DFT results

Within r2SCAN-D4/SMD//B3LYP-D4, the aqueous cleavage of the Si-O bond of Si(CH3)3-OSi(OH)3 (a cluster model of a silylated oxide or low-k film) by HF with acetic acid (extra explicit H2O: 3, etchant: 1 mol/L, preassociated, mechanism: associative) (remark: this method missed its lab check; the change with temperature is unreliable) is found to have a log10(k_Eyring/s⁻¹) per bond at 80 °C with 1 mol/L pre-associated etchant of -1.4. the aqueous cleavage of the Ge-Ge bond of Ge(GeH3)(OH)2-GeH3 (a cluster model of germanium) by two HF (extra explicit H2O: 3, etchant: 1 mol/L, preassociated, mechanism: associative) was studied in LC-ωPBE-D3(BJ)/SMD//B3LYP-D4 (remark: this method missed its lab check; the change with temperature is unreliable; a lower path may exist; ωB97M-V's barriers for Ge and SiGe are far above those from measured etch rates), where its log10(k_Eyring/s⁻¹) per bond at 80 °C with 1 mol/L pre-associated etchant equals -13.0. Within PBE0-D3(BJ)/SMD//B3LYP-D4, the aqueous oxidation of the Si-Ge bond of Si(SiH3)2(OH)-GeH3 (a cluster model of SiGe) by H2O2 (3 further explicit waters, etchant at 1 mol/L, multistep oxidation) (remark: this method missed its lab check; the change with temperature is unreliable; ωB97M-V's barriers for Ge and SiGe are far above those from measured etch rates) is found to have a log₁₀(k_TST/s⁻¹) per bond (80 °C, [etchant] = 1 M) of -1.0. Within LC-ωPBE-D3(BJ)/SMD//B3LYP-D4, the aqueous Si(OH)3-OSi(OH)3 + HF2⁻ reaction (Si–O cleavage, SiO2 cluster model) (extra explicit waters: 4, etchant: 1 M, mechanism: associative) (remark: this method missed its lab check; the change with temperature is unreliable) is found to have a log₁₀(k_TST/s⁻¹) per bond (80 °C, [etchant] = 1 M) of 5.2. Within PBE0-D3(BJ)/SMD//B3LYP-D4, Si–Br bond cleavage by F⁻ in SiH(SiH3)2–Br (a cluster model of halogen-etched silicon) in aqueous solution (extra explicit waters: 3, etchant: 1 M, mechanism: associative) (remark: this method missed its lab check; the change with temperature is unreliable; rough, as its top isn't a saddle) is found to have a log₁₀(k_TST/s⁻¹) per bond (80 °C, [etchant] = 1 M) of 6.0. Within PBE0-D3(BJ)/SMD//B3LYP-D4, the aqueous GeCl(OH)2-OGeH3 + HF2⁻ reaction (Ge–O cleavage, GeO2 cluster model) (extra explicit waters: 3, etchant: 1 M, mechanism: associative) (remark: this method missed its lab check; the change with temperature is unreliable) is found to have a log₁₀(k_TST/s⁻¹) per bond (80 °C, [etchant] = 1 M) of 6.7. the aqueous cleavage of the In-N bond of [In(OH)3-NH2]⁻ (a cluster model of InN in an alkali) by HCl (3 further explicit waters, etchant at 1 mol/L, its parts already together, a path on which the metal first binds the new group) was studied in r2SCAN-D4/SMD//B3LYP-D4 (remark: this method missed its lab check; the change with temperature is unreliable; the metal has fewer neighbors than in many solids, so may react far more easily than its film; the metal may hold too few waters; ωB97M-V's barriers on metals are below measured ones), where its log10(k_Eyring/s⁻¹) per bond at 80 °C with 1 mol/L pre-associated etchant equals 7.1. Within PBE0-D3(BJ)/SMD//B3LYP-D4, Hf–O bond cleavage in Hf(OH)3-OHf(OH)3 (a cluster model of HfO2) by H2SO4 in aqueous solution (pathway with the new ligand coordinating to the metal first, 3 additional explicit waters, preformed etchant complex at 1 mol/L) (remark: this method missed its lab check; the change with temperature is unreliable; the metal has fewer neighbors than in many solids, so may react far more easily than its film; the metal may hold too few waters; ωB97M-V's barriers on metals are below measured ones; forms with a further bridge, which can be much lower, were left out) is found to have a log10(k_Eyring/s⁻¹) per bond at 80 °C with 1 mol/L pre-associated etchant of 5.3 and a log10(k_Eyring/s⁻¹) per bond at 160 °C with 1 mol/L pre-associated etchant of 6.7. Ga–N bond cleavage in GaCl2(H2O)-NH2 (a cluster model of GaN) by HCl in aqueous solution (pathway with the new ligand coordinating to the metal first, 3 additional explicit waters, preformed etchant complex at 1 mol/L) was studied in r2SCAN-D4/SMD//B3LYP-D4 (remark: this method missed its lab check; the change with temperature is unreliable; the metal has fewer neighbors than in many solids, so may react far more easily than its film; the metal may hold too few waters; ωB97M-V's barriers on metals are below measured ones), where its log10(k_Eyring/s⁻¹) per bond at 80 °C with 1 mol/L pre-associated etchant equals 6.0. Within DLPNO-CCSD(T)/CBS//B3LYP-D4 plus ωB97M-V/SMD solvation, the aqueous cleavage of the Si-O bond of Si(OH)3-OPO(OH)2 (a cluster model of phosphosilicate glass) by water (3 further explicit waters, in pure water, associative path) (remark: this method missed its lab check; the change with temperature is unreliable) is found to have a per-bond log10 TST rate (rate in s⁻¹) in water alone at T = 80 °C of 5.5 and a per-bond log10 TST rate (rate in s⁻¹) in water alone at T = 160 °C of 5.6. the hydrolysis of the Si–C bond of Si(OSiH3)2(OH)-CH3 (a low-k organosilicate cluster model) in aqueous solution (3 additional explicit water molecules, pure water, associative mechanism) was studied in r2SCAN-D4/SMD//B3LYP-D4 (remark: this method missed its lab check; the change with temperature is unreliable), where its per-bond log10 TST rate (rate in s⁻¹) in water alone at T = 80 °C equals -16.0 and its per-bond log10 TST rate (rate in s⁻¹) in water alone at T = 160 °C equals -12.5. the H2SO4-promoted aqueous-phase hydrolysis of the Si-O linkage in the SiF3-OSi(OH)3 cluster representing SiO2 (extra explicit H2O: 3, etchant: 1 mol/L, preassociated, mechanism: associative) was studied in ωB97M-V/C-PCM//B3LYP-D4 (remark: this method missed its lab check; the change with temperature is unreliable), where its log10(k_Eyring/s⁻¹) per bond at 80 °C with 1 mol/L pre-associated etchant equals 1.7 and its log10(k_Eyring/s⁻¹) per bond at 160 °C with 1 mol/L pre-associated etchant equals 1.9. Within PBE0-D3(BJ)/SMD//B3LYP-D4, the hydrolytic cleavage of the Ge–H bond in GeH3-H in liquid water (direct pathway with no adduct intermediate, in pure water, 3 extra water molecules treated explicitly) (remark: this method missed its lab check; the change with temperature is unreliable; ωB97M-V's barriers for Ge and SiGe are far above those from measured etch rates) is found to have a per-bond log10 TST rate (rate in s⁻¹) in water alone at T = 80 °C of -14.2 and a per-bond log10 TST rate (rate in s⁻¹) in water alone at T = 160 °C of -10.5. the aqueous cleavage of the Si-N bond of Si(NH2)3-N(SiH3)2 (a cluster model of silicon nitride) by NH2OH (by its O) (extra explicit waters: 3, etchant: 1 M, mechanism: associative) was studied in PBE0-D3(BJ)/SMD//B3LYP-D4 (remark: this method missed its lab check; the change with temperature is unreliable; ωB97M-V's Si-N barriers are far below those from measured etch rates), where its log₁₀(k_TST/s⁻¹) per bond (80 °C, [etchant] = 1 M) equals 1.3. the aqueous oxidation of the Si-Ge bond of SiH(GeH3)2-GeH3 (a cluster model of SiGe) by HO2⁻ (3 further explicit waters, etchant at 1 mol/L, multistep oxidation) was studied in PBE0-D3(BJ)/SMD//B3LYP-D4 (remark: this method missed its lab check; the change with temperature is unreliable; ωB97M-V's barriers for Ge and SiGe are far above those from measured etch rates), where its log₁₀(k_TST/s⁻¹) per bond (80 °C, [etchant] = 1 M) equals 3.6. Within PBE0-D3(BJ)/SMD//B3LYP-D4, the aqueous cleavage of the Si-N bond of Si(OH)3-NH2 (a cluster model of silicon nitride) by H2F3⁻ (3 further explicit waters, etchant at 1 mol/L, associative path) (remark: this method missed its lab check; the change with temperature is unreliable; ωB97M-V's Si-N barriers are far below those from measured etch rates) is found to have a log₁₀(k_TST/s⁻¹) per bond (80 °C, [etchant] = 1 M) of 8.6. Within ωB97M-V/C-PCM//B3LYP-D4, the oxidation of GeH3–SiH3 (SiGe model cluster) at the Ge–Si bond by CH3COOOH(aq) (concerted oxidation with 3 additional explicit waters, etchant concentration 1 mol L⁻¹) (remark: this method missed its lab check; the change with temperature is unreliable; ωB97M-V's barriers for Ge and SiGe are far above those from measured etch rates) is found to have a log₁₀(k_TST/s⁻¹) per bond (80 °C, [etchant] = 1 M) of -7.6. the aqueous cleavage of the Ti-N bond of Ti(OOH)(OH)2-NHTi(OH)3 (a cluster model of titanium nitride in peroxide) by HF2⁻ (3 additional explicit H₂O, etchant at 1 mol L⁻¹, path starting with binding of the new group at the metal center) was studied in r2SCAN-D4/SMD//B3LYP-D4 (remark: this method missed its lab check; the change with temperature is unreliable; the metal has fewer neighbors than in many solids, so may react far more easily than its film; the metal may hold too few waters; ωB97M-V's barriers on metals are below measured ones; forms with a further bridge, which can be much lower, were left out), where its log₁₀(k_TST/s⁻¹) per bond (80 °C, [etchant] = 1 M) equals 8.6. the aqueous cleavage of the Si-Si bond of SiH2(SiH3)-SiH3 (a cluster model of silicon) by HO2⁻ (keeping its O-O bond) (3 further explicit waters, etchant at 1 mol/L, associative path) was studied in ωB97M-V/C-PCM//B3LYP-D4 (remark: this method missed its lab check; the change with temperature is unreliable; rough, as its top isn't a saddle), where its log₁₀(k_TST/s⁻¹) per bond (80 °C, [etchant] = 1 M) equals 3.5. aqueous Ge–O bond hydrolysis in the SiGe oxide cluster model GeF3-OSiH3 (3 additional explicit water molecules, pure water, associative mechanism) was studied in ωB97M-V/C-PCM//B3LYP-D4 (remark: this method missed its lab check; the change with temperature is unreliable), where its per-bond log10 TST rate (rate in s⁻¹) in water alone at T = 80 °C equals 6.2 and its per-bond log10 TST rate (rate in s⁻¹) in water alone at T = 160 °C equals 6.7. Si-Si bond cleavage in Si(OH)3-SiH3 (a cluster model of silicon) by F⁻ in aqueous solution (extra explicit waters: 6, etchant: 1 M, mechanism: associative) was studied in LC-ωPBE-D3(BJ)/SMD//B3LYP-D4 (remark: this method missed its lab check; the change with temperature is unreliable), where its log₁₀(k_TST/s⁻¹) per bond (80 °C, [etchant] = 1 M) equals 2.4. Within LC-ωPBE-D3(BJ)/SMD//B3LYP-D4, the aqueous cleavage of the Si-F bond of Si(SiH3)3-F (a cluster model of silicon after a halogen's etch) by H3PO4 (3 further explicit waters, etchant at 1 mol/L, associative path) (remark: this method missed its lab check; the change with temperature is unreliable) is found to have a log₁₀(k_TST/s⁻¹) per bond (80 °C, [etchant] = 1 M) of 2.7 and a log₁₀(k_TST/s⁻¹) per bond (160 °C, [etchant] = 1 M) of 2.6. Within ωB97M-V/C-PCM//B3LYP-D4, Si-Si cleavage by aqueous HF/HCl in silicon modeled as the Si(OH)3-SiH3 cluster (extra explicit H2O: 3, etchant: 1 mol/L, preassociated, mechanism: associative) (remark: this method missed its lab check; the change with temperature is unreliable) is found to have a log10(k_Eyring/s⁻¹) per bond at 80 °C with 1 mol/L pre-associated etchant of -4.5. Within r2SCAN-D4/SMD//B3LYP-D4, Si–Ge bond cleavage in Si(GeH3)(OH)2-GeH3 (SiGe cluster model) by two HF molecules in aqueous solution (extra explicit H2O: 3, etchant: 1 mol/L, preassociated, mechanism: associative) (remark: this method missed its lab check; the change with temperature is unreliable; ωB97M-V's barriers for Ge and SiGe are far above those from measured etch rates) is found to have a log10(k_Eyring/s⁻¹) per bond at 80 °C with 1 mol/L pre-associated etchant of 2.6. Within DLPNO-CCSD(T)/CBS//B3LYP-D4 plus ωB97M-V/SMD solvation, the Si-N bond-breaking reaction in wet etching of silicon nitride by aqueous HF plus H3O⁺ (cluster model Si(OH)3-N(SiH3)2) (extra explicit H2O: 3, etchant: 1 mol/L, preassociated, mechanism: associative) (remark: this method missed its lab check; the change with temperature is unreliable; ωB97M-V's Si-N barriers are far below those from measured etch rates) is found to have a log10(k_Eyring/s⁻¹) per bond at 80 °C with 1 mol/L pre-associated etchant of 2.5. Ga–As bond cleavage in Ga(OH)2(H2O)-AsH2 (a cluster model of GaAs) by H3PO4 in aqueous solution (2 additional explicit H₂O, etchant at 1 mol L⁻¹, path starting with binding of the new group at the metal center) was studied in LC-ωPBE-D3(BJ)/SMD//B3LYP-D4 (remark: this method missed its lab check; the change with temperature is unreliable; the metal has fewer neighbors than in many solids, so may react far more easily than its film; the metal may hold too few waters; ωB97M-V's barriers on metals are below measured ones), where its log₁₀(k_TST/s⁻¹) per bond (80 °C, [etchant] = 1 M) equals 5.4 and its log₁₀(k_TST/s⁻¹) per bond (160 °C, [etchant] = 1 M) equals 6.9. Within PBE0-D3(BJ)/SMD//B3LYP-D4, the aqueous oxidation of the Si-Ge bond of SiH2(OH)-Ge(SiH3)3 (a cluster model of SiGe) by HO2⁻ (3 further explicit waters, etchant at 1 mol/L, multistep oxidation) (remark: this method missed its lab check; the change with temperature is unreliable; ωB97M-V's barriers for Ge and SiGe are far above those from measured etch rates) is found to have a log₁₀(k_TST/s⁻¹) per bond (80 °C, [etchant] = 1 M) of 6.7. Within LC-ωPBE-D3(BJ)/SMD//B3LYP-D4, the aqueous cleavage of the Si-O bond of C6H18O3Si3 (SMILES C[Si]1(C)O[Si](C)(C)[O:2][Si:1](C)(C)O1, between its mapped atoms) by acid hydrolysis with H3O⁺ (extra explicit waters: 3, etchant: 1 M, mechanism: associative) (remark: this method missed its lab check; the change with temperature is unreliable; probably too high, as the hydronium must stay beside the bond) is found to have a log₁₀(k_TST/s⁻¹) per bond (80 °C, [etchant] = 1 M) of -2.5 and a log₁₀(k_TST/s⁻¹) per bond (160 °C, [etchant] = 1 M) of -1.3. the aqueous cleavage of the Si-N bond of Si(NH2)2F-NHSiH3 (a cluster model of silicon nitride) by water (4 further explicit waters, in pure water, associative path) was studied in r2SCAN-D4/SMD//B3LYP-D4 (remark: this method missed its lab check; the change with temperature is unreliable; ωB97M-V's Si-N barriers are far below those from measured etch rates), where its per-bond log10 TST rate (rate in s⁻¹) in water alone at T = 80 °C equals 5.4 and its per-bond log10 TST rate (rate in s⁻¹) in water alone at T = 160 °C equals 4.8. the Si-O bond-breaking reaction in wet etching of As-doped oxide (modeled as a SiF3-OAs(OH)2 cluster) by aqueous OH⁻ (extra explicit waters: 3, etchant: 1 M, mechanism: associative) was studied in LC-ωPBE-D3(BJ)/SMD//B3LYP-D4 (remark: this method missed its lab check; the change with temperature is unreliable), where its log₁₀(k_TST/s⁻¹) per bond (80 °C, [etchant] = 1 M) equals 3.7. the aqueous cleavage of the B-O bond of B(OH)2-OH by H2O2 (keeping its O-O bond) (3 further explicit waters, etchant at 1 mol/L, associative path) was studied in ωB97M-V/C-PCM//B3LYP-D4 (remark: this method missed its lab check; the change with temperature is unreliable), where its log₁₀(k_TST/s⁻¹) per bond (80 °C, [etchant] = 1 M) equals 1.7. Within LC-ωPBE-D3(BJ)/SMD//B3LYP-D4, Al–O bond rupture by aqueous H3PO4 attack on aluminum silicate modeled as the [Al(OH)3–OSi(OH)3]⁻ cluster (3 additional explicit H₂O, etchant at 1 mol L⁻¹, path starting with binding of the new group at the metal center) (remark: this method missed its lab check; the change with temperature is unreliable; the metal has fewer neighbors than in many solids, so may react far more easily than its film; the metal may hold too few waters; ωB97M-V's barriers on metals are below measured ones; forms with a further bridge, which can be much lower, were left out) is found to have a log₁₀(k_TST/s⁻¹) per bond (80 °C, [etchant] = 1 M) of 6.1 and a log₁₀(k_TST/s⁻¹) per bond (160 °C, [etchant] = 1 M) of 7.0.